Computed values

Task: estimate the PBEsol result for PtMg2 in Fm-3m.
Answer: density of states within about 0.2 eV of the Fermi level 0.288 states/eV per atom, mean Fermi velocity 9.984 10⁵ m/s, shear modulus (Hill average) 26.57 GPa, Young's modulus (Hill average) 71.39 GPa, elastic constant C11 119.8 GPa and elastic constant C12 54.17 GPa